Computed values

(101)-oriented alpha-cristobalite SiO$_2$ with a silanol number of 4.9 OH/nm2 (all single silanols), reaction O-SnCl3* + NH3 → O-SnCl2(NH2)* + HCl (co-reactant's ligand exchange; following O-H* + SnCl4 → O-SnCl3* + HCl; the grafted Sn is bonded to one O of the surface), periodic cell with a 1.63 nm² cross section by RPBE//r²SCAN+rVV10 (remark: not checked against measurements) → ΔE$_{ads}$ of the pre-reaction complex (negative when bound) -0.97 eV, reaction energy with reactants and products at infinite separation 0.33 eV, reaction energy ΔE at the best site sampled, with reactants and products at infinite separation 0.32 eV, energy of reaction with all products still adsorbed, relative to the isolated reactants 0.21 eV, energy required to desorb the gaseous product 0.13 eV